Ti3Mn2Fe intermetallic (space group P4/mmm), (001) in-plane biaxial strain of +3%
functional: r2SCAN
remark: doubtful
electronic density of states near the Fermi level (within about 0.2 eV): 1.069 states/eV per atom
spin polarization near the Fermi level: -39.41 %
largest local spin magnetic moment μ_spin: 2.782 μ_B
strain energy: 13.11 meV atom⁻¹
⟨σ∥⟩ (tension positive): 3.066 GPa